Simulation summary

Compound, Space group, Case, Method, Remark, Result
LaPd2Sn2, C2/m, "(010) surface, 10.2 Å film", TM, -, work function 3.90 eV
ordered Sn0.25Si0.25Ge0.5, Amm2, "neutral H_i, 32-atom cell", GGA-PBEsol, -, calculated gap between filled and empty levels 0.000 eV
Cr-Au-Ag compound CrAu8Ag2, P-1, "(010) surface plane, 9.8 Å film", GGA-PBEsol, not the ground state, net magnetic moment 0.38 μB/atom
Mg-Y-Au-Cu compound MgYAuCu, -, "thin film exposing the (110) face, about 7 Å thick, with Ag for the outermost Au", SCAN+rVV10, doubtful, work function 3.54 eV